First-principles data

Ge, pair made of O in an interstitial position and a Ge vacancy (O_i–V_Ge)
functional: HSE06
pair binding energy for (V_Ge–O_i)^{0} from V_Ge^{0} + O_i^{0} (positive if bound): 1.52 eV
pair binding energy for (V_Ge–O_i)^{-} from V_Ge^{-} + O_i^{0} (positive if bound): 1.38 eV
pair binding energy for (V_Ge–O_i)^{2-} from V_Ge^{2-} + O_i^{0} (positive if bound): 1.14 eV

YMgInTe3 in Cmcm, (010) surface, ending in In over 2 Te
functional: r²SCAN+rVV10
change in distance of the outermost In atoms from the slab midplane on relaxation: -0.23 Å

GaSb, pair made of a Sb vacancy and a Be substitutional on Ga (V_Sb–Be_Ga)
functional: HSE06
remark: the host may rearrange around Be_Ga–v_Sb(-2)
transition level ε(2-/0) measured from the VBM: 0.56 eV
transition level ε(2-/0) measured down from the CBM: 0.19 eV

CaTiTeO6 in P312, Li substitutional on Ca (Li_Ca)
functional: r²SCAN with HSE06 band edges
ZPL of the conduction-band-to-defect transition (initial charge state 0): 3.21 eV
lattice relaxation energy for electron capture by the 0 charge state: 1.31 eV
average phonon energy ⟨ħω⟩ for electron trapping at a defect of charge 0: 59 meV
lower bound on the Huang–Rhys factor S for electron capture in charge state 0: 22.2
classical barrier for electron capture by multiphonon emission at a center of charge 0: 0.69 eV
PL peak position for radiative electron capture by the 0 charge state: 1.90 eV

h-BN in P63/mmc, N on B's site next to interstitial H
functional: PBE0
remark: some electrons of N_B–H_i(-3) may be the host's own; N_B–H_i(-3) may not be converged
transition level ε(3-/2-) measured from the VBM: 5.43 eV

SrZr0.625Sn0.375O3 in Pnma, random-alloy phase
functional: r²SCAN
mixing energy: -7.3 meV per atom
mixing enthalpy interaction parameter: -0.155 eV per shared site
volumetric mass density: 5.77 g/cm³
relative volume deviation from Vegard's law: 0.0 %

Ti3Pt4Bi2Sb2 (001) in I-42m, terminated by a half layer of TiBi2 over 2 Pt, from the bulk band edges
functional: HSE06
ionisation energy: 4.41 eV

LaPt2B2C in I4/mmm, (001) surface, ending in half a plane of Pt over B
functional: r²SCAN
surface energy γ: 1.63 J/m2

Y2Mo3O12 in P-421m, Eu substitutional on Y (Eu_Y)
functional: r²SCAN with HSE06 band edges
unpaired electron count at charge 0: 6
unpaired electron count at charge -1: 7

Li2CaGeO4 (001) in I-42m, terminated by a half layer of Li over 2 O, from the bulk band edges
functional: r²SCAN
E_vac − E_CBM: 0.26 eV

TaSiAs in P4/nmm, (101) surface, ending in As over Si
functional: r²SCAN
isotropic surface stress f (tensile positive): 2.4 N/m

Mo3S3I (11-20) in R-3, terminated by S over MoS
functional: r²SCAN
work function Φ: 5.39 eV